DFT results

With r²SCAN, we obtain for monoclinic MgHg$_2$Se$_3$ (magnesium mercury selenide) (Cm, monoclinic) an electron effective mass of 0.04 m_e.

With r²SCAN, we obtain for trigonal Sr$_5$Ta$_2$Sb$_2$O$_{15}$ (P3m1, trigonal) an electron effective mass of 0.99 m_e.

Calculations on a nanosheet of monoclinic CuTeSeCl (P2$_1$/c, monoclinic) (1 layer) with rVV10 yield an electron effective mass of 1.39 m_e.

With r2SCAN+rVV10, we obtain for a sheet of PbGe2Br6 (C2/m) (1 layer) an electron effective mass of 0.31 m_e.